Q: What does r²SCAN give for CrZrSi4C6 in Pmm2 (-1% uniaxial strain along [001])?
A: The net magnetization is 0.16 μB/atom.

Task: estimate the LDA result for ZrHf3O8 in P-4m2 (-3% biaxial strain in the (110) plane).
Answer: calculated band gap 3.93 eV

Task: estimate the HSE result for CdZnFr2As2 in P-6m2 (+1% biaxial strain in the (0001) plane).
Answer: volume 35.1 Å^3/atom

Q: What does PET-MAD-S 1.6 (machine-learned potential) give for Ta3Si5Ge in C2?
A: The bulk modulus B_0 is 163 GPa.